| compound | symmetry | case | functional | remark | result |
|---|---|---|---|---|---|
| dimerized Si(100)-(2×1) with one terminal Si-Br bond per dimer atom | - | etch step (*Si)2(*SiBr)SiBr + H2O(g) → (*Si)2SiBr(OH) + *SiHBr (H2O breaking the Si-Si dimer bond), 1.18 nm² surface cell | HSE06-D3(BJ)//r2SCAN+rVV10 | r2SCAN+rVV10 missed its lab check on barriers | reaction barrier measured from the adsorbed initial state 1.79 eV; transition-state energy relative to the separated reactants 1.63 eV; reverse barrier 1.40 eV |
| amorphous Na2Si2O5 | - | reaction Si-O + H2O → Si-OH + H-O of one molecule with one Si-O bond, mean over 3 typical bonds | PBE0-D3(BJ) on r2SCAN+rVV10 geometries | barely checked against measurements; a learned potential made the glass; probably about 0.2 eV too low, to judge by coupled cluster on molecules; the search is unsure in glasses with a metal; at some sites the attacked bond doesn't fully break; includes the molecule's move from another atom, where it may react more easily; at some sites a higher saddle may lie on the way | barrier height from the molecule's lowest-energy configuration adjacent to the bond 1.52 eV |
| CuAl2 | I4/mcm | randomly placed interstitial H atoms, 11.9 per 100 lattice sites, atoms at rest, averaged over directions | r2SCAN + Kubo-Greenwood on PBEsol geometries | not checked against measurements | ρ0 22.8 uOhm cm; ratio of residual resistivity ρ0 to defect content 1.9 μΩ cm per % of sites |
| isolated AlN(11-20) slab of 10 cation planes built from the P6_3mc wurtzite phase | - | HCl adsorbed on both faces, 1 per 27 Å² on each | r2SCAN+rVV10 | not checked against measurements | mean nearest-neighbor cation–anion distance in cation layer 1 from the surface (two-face average) 1.888 angstrom; mean nearest-neighbor cation–anion distance in cation layer 2 from the surface (two-face average) 1.878 angstrom; mean nearest-neighbor cation–anion distance in cation layer 3 from the surface (two-face average) 1.892 angstrom; mean nearest-neighbor cation–anion distance in cation layer 4 from the surface (two-face average) 1.887 angstrom; mean nearest-neighbor cation–anion distance in cation layer 5 from the surface (two-face average) 1.888 angstrom |
| clean Ru(0001) surface | - | N atom (in C6H18N3Si; bonded to 2 C and Si, and to Ru of the surface; one of 2 alike) of reacted SiH(NMe2)3 (split into C6H18N3Si (on Ru) and H (on Ru)), θ = 0.99 nm⁻² | r2SCAN+rVV10 | other products may be lower | r(N-C) 1.47 angstrom; r(N-Si) 1.84 angstrom; adsorbate–surface N–Ru bond length 2.22 angstrom; height h above the top non-H atom of the adsorbate-free slab 2.3 angstrom |
| Σ9 (114)[1-10] symmetric tilt grain boundary in bcc W | - | uniaxial strain along the GB normal at 0 K with no lateral strain, 34-site bicrystal supercell, shortest dimension 4.5 Å, 13 Å between GBs, E_cut = 520 eV, zero strain at the clean bicrystal length, positive in tension | PBEsol | not fully relaxed | σn at ε = 15% 23.1 GPa |
| monoclinic HfO2(-111) hydroxylated to 2.3 bridged and 2.3 terminal OH groups/nm² | - | surface Hf atom (bonded to 6 O and H, and to C of the adsorbate; 1.8 Å below the adsorbate-free surface's top heavy atom) beside intact adsorbed AlMe2(OiPr), θ = 0.76 nm⁻² | HSE06 ΔSCF on r2SCAN+rVV10 geometries | its lab check passed, but had no case like this; less sure for a transition metal in a compound | hafnium 4f7/2 core-electron binding energy shift (ΔCEBE) from the same level in the substrate 0.11 eV |
| gaseous PbOF2 | - | name: difluorooxolead | ωB97X-D3(BJ) | - | ZPE correction 0.141 eV |
| hexagonal close-packed osmium | - | r2SCAN-relaxed structure | r2SCAN with spin–orbit coupling | - | product of bulk resistivity and electron mean free path for current along a, with constant mean free path 6.89 ×10⁻¹⁶ Ω m²; ρ₀λ product along c (constant mean free path approximation) 4.52 ×10⁻¹⁶ Ω m²; ρλ product (constant mean free path, from the direction-averaged conductivity) 5.86 ×10⁻¹⁶ Ω m² |
| 3-layer stack of GaS in AbbA BccB CbbC stacking | - | stacking sequence read from the bottom up, capital letters denote anions | rev-vdW-DF2 with spin-orbit coupling | not checked against measurements | difference in mean electrostatic potential at the atomic sites (layer 2 minus layer 1, counted from the bottom) -9.3 mV; difference in mean electrostatic potential at the atomic sites (layer 3 minus layer 2, counted from the bottom) -6.8 mV |
| MgO (magnesia) | - | oxygen vacancy, charge +1, spin 1/2, about Oh symmetry, nucleus: Mg with 5 O at 2.01 to 2.09 Å, with the most spin, mean of 6 alike | PBEsol on HSE06 geometries | - | ²⁵Mg NQCC 5.62 MHz; Voronoi atomic spin population ρ 0.119 electrons |
| gas-phase electron-impact dissociative ionization e + MnOF2 → MnF2⁺ + O + 2e | - | - | CCSD(T)//ωB97X-D3(BJ) | not checked against measurements; some of this molecule's thresholds have a large triples correction; spin-contaminated | 0 K thermochemical limit for the reaction 13.97 eV |
| gas-phase reaction BiCl3 → BiCl2 + Cl | - | - | a collision-limit estimate on PBE0-D3(BJ) | not checked against measurements | log10(k∞,max/s⁻¹) at 200 °C -16.2; log10(k∞,max/s⁻¹) at 300 °C -10.4; log10(k∞,max/s⁻¹) at 400 °C -6.3 |
| an isolated pair of neutral Ge atoms | - | lowest electronic state found | scalar-relativistic r2SCAN | - | highest occupied orbital eigenvalue εH at 0.6 Å -2.37 eV; highest occupied orbital eigenvalue εH at 0.7 Å -2.22 eV; highest occupied orbital eigenvalue εH at 0.8 Å -7.35 eV; highest occupied orbital eigenvalue εH at 0.9 Å -7.81 eV; highest occupied orbital eigenvalue εH at 1 Å -7.85 eV; highest occupied orbital eigenvalue εH at 1.1 Å -7.47 eV |
| α-quartz silicon dioxide | - | phosphorus substituting for silicon, M_tot = 1 μ_B at q = 0, M_tot = 0 μ_B at q = -1, metastable state at q = 0 | r2SCAN | one charge is never the lowest (negative U); such energies were too low in their lab check | vertical photoionization energy for electron emission from charge state -1 5.29 eV; Eem for hole capture at q = -1 (vertical, if radiative) 1.32 eV |
| amorphous InZnO_x (In/Zn = 1/3) | - | In atom (bonded to 5 O; 3.87 Å from the defect) at an O vacancy holding one H (charge -1; as H on metal; the missing O was bonded to 2 In and 2 Zn; nearest metals Zn at 1.8 Å, In at 2.0 Å, In at 2.3 Å, Zn at 2.4 Å and Zn at 3.3 Å) | r2SCAN | not checked against measurements; a learned potential made the glass; it may ionize in a larger cell; metals trap two of the electrons, and in HSE06 such forms are almost never as stable as charge +1; without the cell's charged background, about 0.2 eV higher per unit of positive charge; with the core hole its sign may differ | initial-state indium 1s core-electron binding energy minus its mean value in the film without defects -0.19 eV; In 1s binding energy shift in the initial-state approximation, relative to the same atom without the defect -0.05 eV |
| In-Ga-Zn oxide (amorphous, 1:1:4 metal atomic ratio) | - | Zn atom (bonded to 4 O; 3.40 Å from the defect) at interstitial H (charge -1; as H on metal; nearest metals Zn at 1.7 Å, In at 2.0 Å, Zn at 2.4 Å, Zn at 3.1 Å and Ga at 3.3 Å) | r2SCAN | such values missed their lab check; a learned potential made the glass; usually not the lowest form at this charge | zinc-67 quadrupolar coupling C_Q 33.0 MHz; electric-field-gradient (EFG) asymmetry η 0.10 |
| SiH3I/TiSi(210) (Si termination, lattice parameters b < c < a) | - | - | rev-vdW-DF2 | this method missed its lab check | ΔE_ads (negative for stable adsorption) -1.79 eV; energy of formation from SiH4(g), HI(g) and H2(g) -2.44 eV |
| monoclinic zirconium oxide | P2_1/c | niobium substituting for zirconium adjacent to a hydrogen interstitial defect, q = -1, point group C1 | RPBE at r2SCAN's lattice | - | d(H–Nb) at the defect 1.792 angstrom |
| β-Ga2O3(010), bare | - | reaction HfCl4 → HfCl3* + Cl* (dissociative adsorption), 1.37 nm² surface cell | r2SCAN+rVV10 | - | zero-point vibrational energy (ZPVE) correction to the barrier height, measured from the adsorbed state -0.01 eV; ZPE(TS) − ZPE(separated reactants) 0.04 eV; ZPE correction to the adsorption energy of the unreacted adsorbed state 0.04 eV; change in the product's energy relative to the separated reactants on including ZPE 0.04 eV |
| gas-phase reaction PhEt → cyclo[C(CHCH3)CHCHCHCHCH] + H | - | PhEt: ethylbenzene | a collision-limit estimate on CCSD(T)//PBE0-D3(BJ) with Lindemann falloff | not checked against measurements | common logarithm of an upper bound to k in s⁻¹ at 300 °C, N2 bath gas at 100 Pa -16.4 |
| gas-phase ion-pair formation e⁻ + AlH(OiPr) → AlH⁻ + OiPr⁺ (rearranged) + e⁻ | - | - | PBE0-D3(BJ)//ωB97X-D3(BJ) | not checked against measurements | 0 K thermochemical limit for the reaction 8.79 eV |
| gas-phase reaction Si5H12 + NH3 → Si(SiH3)3(NH2) + SiH4 | - | - | transition-state theory on ωB97M-V//PBE0-D3(BJ) | not checked against measurements; the barrier from the reactants' complex may be much higher | log10 of the pseudo-first-order rate coefficient (s⁻¹) at 200 °C under 100 Pa of the co-reactant -14.8; log10 of the pseudo-first-order rate coefficient (s⁻¹) at 300 °C under 100 Pa of the co-reactant -11.5; log10 of the pseudo-first-order rate coefficient (s⁻¹) at 400 °C under 100 Pa of the co-reactant -9.1 |
| anatase titania | - | manganese substituting for titanium | HSE06 | - | nearest-neighbor Mn-O distance (charge state 0) 1.89 angstrom; Δr(Mn) from the lattice site, q = 0 0.00 angstrom; nearest-neighbor Mn-O distance (charge state -1) 1.91 angstrom; Δr(Mn) from the lattice site, q = -1 0.00 angstrom |
| gas-phase ligand-exchange reaction of MoO2Cl2 with SiH3N(CH3)2 to form MoO2(N(CH3)2)Cl and SiH3Cl | - | - | ωB97M-V//ωB97X-D3(BJ) | not checked against measurements | enthalpy of the singlet transition state relative to the separated reactants at 298 K 15.1 kJ/mol |
| gaseous GeCl(C2H4) | - | name: chloro(ethylene)germanium | ωB97M-V//ωB97X-D3(BJ) | not checked against measurements | adiabatic ionisation potential (AIP) 7.00 eV |
| cubic (zinc-blende) ZnS(110) with H2S adsorbed two-thirds molecularly and one-third dissociatively as SH and H, at one molecule per surface Zn site | - | band of the S-H stretch of SH2 bonded to Zn (mixed with the S-H stretch of SH bonded to Zn; the highest in wavenumber of 6 such; one mode per cell), cell area 1.2 nm² | PBEsol | not checked against measurements | surface-normal component of the infrared intensity per cell 0.0 km/mol |
| gas-phase abstraction Ru(CH2CHCHCH2)(PhEt) + Cl → Ru(cyclo[C(CH2CH2)CHCHCHCHCH])(CH2CHCHCH2) + HCl | - | PhEt: ethylbenzene | r2SCAN-D4//ωB97X-D3(BJ) | the same calculation in ωB97M-V missed its lab check on activation energies; the saddle lies below the separated products | ΔH‡(298 K) relative to separated reactants on the doublet surface -46.5 kJ/mol |
| 2H-MoSe2 (P63/mmc) with As on 1% of the Se sites (3.2×10²⁰ cm⁻³) | - | bulk layered crystal, periodic array of neutral dopants, at the undoped r2SCAN+rVV10 lattice, no spin-orbit coupling | TASK on r2SCAN+rVV10 geometries | not checked against measurements | free holes per dopant 1 |
| wurtzite GaN alloyed with In at 41.7% of the cation sites | - | zero pressure, one Ga28In20N48 SQS | r2SCAN | not checked against measurements | c-axis longitudinal speed of sound under open-circuit conditions 6.97 km s⁻¹ |
| α-aluminium oxide | - | bromine substituting for oxygen, M_tot = 1 μ_B at q = +4, M_tot = 2 μ_B at q = +3, metastable state at q = +3 | HSE06 | it has rearranged away from the named sites; one charge is never the lowest (negative U); the spin is unsure; an unsure charge correction; such values missed their lab check | ΔE_rel at q = +4, initial geometry q = +3 2.11 eV; S (q = +4, from the q = +3 geometry) 40; energy of the effective phonon mode at charge +4, 1D configuration coordinate for the +4/+3 transition 47 meV; ΔE_rel at q = +3, initial geometry q = +4 2.28 eV; S (q = +3, from the q = +4 geometry) 64; energy of the effective phonon mode at charge +3, 1D configuration coordinate for the +4/+3 transition 31 meV |
| gas-phase reaction CH3CHCH2 → CH2CH + CH3 | - | - | r2SCAN+rVV10//PBE0-D3(BJ) | not checked against measurements | ΔrH(298 K) 391.6 kJ/mol |